Relaxed structures from a DFT study of a free-standing (001) film of 6 cation layers cut from tetragonal (P42/nmc) Hf0.5Zr0.5O2; indexed on a 3.6 × 3.6 × 5.2 Å cell, Hf and Zr in alternate planes, with 2 × (O replaced by 2 F) on each face per 26 Å² cell

They can include metastable forms, forms that only their symmetry keeps from distorting, and reference structures, such as a clean host or a free molecule. Many lattices were held, and may come from another functional. Learned potentials proposed many of the starting structures, and made any amorphous part.

A film (8 F, 6 Hf, 20 O and 6 Zr atoms), relaxed in r2SCAN+rVV10:
40
Lattice="5.0628 0 0 0 5.0632 0 0 0 29.2" pbc="T T F"
F 1.187 3.692 6.984
O 3.744 4.303 7.189
F 0.616 1.18 7.523
F 3.056 1.791 7.682
Hf 4.724 2.928 8.127
Zr 2.253 4.988 8.23
O 0.979 3.701 9.521
O 3.547 3.949 9.695
F 4.323 1.526 9.783
O 1.739 0.998 9.972
Zr 2.54 2.562 10.925
Hf 0.1 5.026 10.981
O 1.438 3.803 12.116
O 3.63 1.274 12.151
O 4 3.822 12.271
O 1.059 1.232 12.356
Zr 2.539 0.029 13.473
Hf 5.033 2.524 13.521
O 3.961 1.179 14.699
O 1.073 3.89 14.672
O 1.414 1.331 14.831
O 3.623 3.732 14.796
Zr 2.521 2.541 16.044
Hf 0.004 5.062 16.028
O 3.747 1.469 17.283
O 1.285 3.615 17.27
O 1.17 1.073 17.376
O 3.861 4.008 17.358
Zr 2.525 0.011 18.575
Hf 5.05 2.541 18.572
O 3.805 1.044 19.824
O 1.228 4.046 19.814
O 1.245 1.526 19.885
O 3.787 3.564 19.873
Hf 5.057 0.016 21.128
Zr 2.523 2.544 21.155
F 1.52 0.891 22.216
F 4.079 1.633 22.191
F 0.966 3.459 22.187
F 3.524 4.199 22.208

A film (8 F, 6 Hf, 20 O and 6 Zr atoms), relaxed in r2SCAN+rVV10:
40
Lattice="5.0628 0 0 0 5.0632 0 0 0 29.5" pbc="T T F"
F 3.679 1.25 6.979
O 4.255 3.753 7.171
F 1.106 0.647 7.513
F 1.717 3.067 7.679
Zr 2.911 4.738 8.084
Hf 4.965 2.255 8.252
O 3.716 0.983 9.503
O 3.981 3.541 9.689
F 1.558 4.324 9.803
O 1.014 1.727 9.946
Zr 2.56 2.548 10.915
Hf 5.031 0.098 10.966
O 3.846 1.464 12.086
O 1.224 3.62 12.126
O 1.249 1.084 12.346
O 3.798 3.999 12.258
Hf 0.031 2.535 13.474
Zr 2.52 5.041 13.487
O 3.831 1.066 14.634
O 1.236 3.976 14.683
O 3.824 3.605 14.817
O 1.229 1.451 14.866
Zr 2.54 2.54 16.013
Hf 5.029 5.047 16.026
O 3.811 1.435 17.154
O 1.262 3.583 17.242
O 1.215 1.055 17.413
O 3.836 3.961 17.374
Hf 0.029 2.421 18.534
Zr 2.501 5.034 18.584
O 4.046 0.792 19.554
F 3.503 3.259 19.697
O 1.08 4.042 19.811
O 1.345 1.537 19.997
Hf 0.095 0.265 21.248
Zr 2.149 2.845 21.416
F 3.344 4.516 21.821
F 3.954 1.872 21.987
O 0.805 3.831 22.329
F 1.381 1.27 22.521

A film (8 F, 6 Hf, 20 O and 6 Zr atoms), relaxed in r2SCAN+rVV10:
40
Lattice="5.0628 0 0 0 5.0632 0 0 0 29.6" pbc="T T F"
F 3.872 1.363 7.009
O 3.263 3.865 7.229
F 1.331 1.931 7.549
F 0.718 4.557 7.697
Hf 4.648 2.885 8.153
Zr 2.584 0.296 8.263
O 3.893 1.55 9.539
O 3.636 4.063 9.736
F 0.968 3.314 9.796
O 1.5 0.822 10.001
Zr 2.55 2.438 11.006
Hf 5.016 5.048 10.958
O 3.767 1.091 12.118
O 1.282 3.969 12.146
O 3.804 3.621 12.32
O 1.272 1.445 12.416
Hf 0.003 2.56 13.533
Zr 2.496 5.061 13.521
O 3.778 1.445 14.659
O 1.281 3.629 14.712
O 1.288 1.09 14.941
O 3.787 3.969 14.888
Zr 2.571 2.538 16.079
Hf 0.002 5.038 16.067
O 3.796 1.09 17.185
O 1.263 3.977 17.28
O 1.301 1.444 17.482
O 3.785 3.63 17.454
Zr 2.517 0.097 18.594
Hf 0.051 2.55 18.642
O 3.566 1.713 19.599
F 4.099 4.284 19.804
O 1.431 3.535 19.864
O 1.174 0.985 20.06
Zr 2.483 2.239 21.337
Hf 0.418 4.713 21.447
F 4.348 3.042 21.903
F 3.735 0.604 22.051
O 1.803 3.733 22.372
F 1.194 1.172 22.591

A film (8 F, 6 Hf, 20 O and 6 Zr atoms), relaxed in r2SCAN+rVV10:
40
Lattice="5.0628 0 0 0 5.0632 0 0 0 29.7" pbc="T T F"
F 1.311 3.843 7.011
O 3.864 3.278 7.263
F 1.896 1.38 7.547
F 4.579 0.754 7.696
Zr 2.874 4.655 8.126
Hf 0.307 2.579 8.314
O 1.554 3.854 9.514
F 3.342 0.993 9.755
O 4.071 3.618 9.798
O 0.864 1.479 10.036
Zr 2.451 2.543 11.031
Hf 5.039 5.021 10.979
O 3.904 1.268 12.097
O 1.178 3.839 12.095
O 3.706 3.769 12.439
O 1.388 1.353 12.526
Hf 5.039 2.534 13.531
Zr 2.547 0.013 13.6
O 3.803 1.297 14.644
O 1.258 3.781 14.655
O 3.808 3.82 15.045
O 1.249 1.244 15.054
Zr 2.515 2.523 16.098
Hf 0.024 0.001 16.169
O 3.676 1.181 17.172
O 1.355 3.832 17.26
O 1.162 1.271 17.603
O 3.882 3.757 17.605
Hf 0.025 2.58 18.721
Zr 2.613 5.057 18.669
O 4.2 1.058 19.663
F 1.722 1.542 19.947
O 0.993 3.981 19.902
O 3.51 3.747 20.186
Hf 4.758 5.021 21.386
Zr 2.19 2.945 21.574
F 0.486 1.783 22.005
F 3.169 1.157 22.153
O 1.2 4.322 22.437
F 3.753 3.757 22.689
